## a-SiO2 terminated by OH at an areal density of 4.1 nm⁻², band of the Si-O stretch of OH bonded to Si (mixed with the motion of the slab's own bonds; the higher in wavenumber of 2 such; one mode per cell) at the reacting site before the step O-H* + SiHCl3 → O-SiHCl2* + HCl, 1.5 nm² cell
GGA-PBEsol results
remark: such values missed their lab check in r2SCAN+rVV10; one small patch, and a learned potential made the glass
harmonic wavenumber: 944 cm-1

## otherwise H-covered Si(001)-2×1, band of the Si-H stretch of SiH2 bonded to C and Cl (2 modes per cell) at the reacting site after the step SiH2Cl2(g) → SiH2Cl* + Cl* (at the two atoms of one dimer (bare Si and bare C)), 2.4 nm² cell
rev-vdW-DF2 results
remark: the product may have lower forms
harmonic wavenumber (intensity-weighted mean): 2105 cm-1

## monoclinic HfO2, C–Sr defect pair (C_O–Sr_Hf), charge +4, at a 3-fold site of O, C1 symmetry, local vibrational mode: the highest of 4, mainly a stretch of O-C
RPBE at r2SCAN's lattice results
remark: its lab check passed, but had no case like this
harmonic wavenumber: 1456 cm-1

## beta-Ga2O3 (C2/m), C–Mg defect pair (C_O–Mg_Ga), charge +2, at a 6-fold site of Ga and a 3-fold site of O, C1 symmetry, local vibrational mode: the 2nd highest of 2, mainly a stretch of O-C
HSE06 at r2SCAN's lattice results
remark: its lab check passed, but had no case like this
harmonic wavenumber: 1043 cm-1